First-principles data

Task: estimate the r2SCAN result for tetragonal TaAl3 [I4/mmm, #139] (TiAl3-type (D022) structure, pulled in tension along [001] under a constant hydrostatic pressure of 8 GPa, other stresses allowed to relax, with stress and strain zeroed at the pressurized state).
Answer: interatomic distance of the most elongated Ta-Al neighbor pair at 12.5% strain in tension 2.994 Å and interatomic distance of the most elongated Ta-Al neighbor pair at 15% strain in tension 3.033 Å